Computed values

Q: What does GAM give for Ti2Ta3Si4 in P21/c (in the Hf2Ta3Si4 lattice)?
A: The electronic DOS in a window of about ±0.4 eV centered on the Fermi energy is 0.457 states/eV per atom.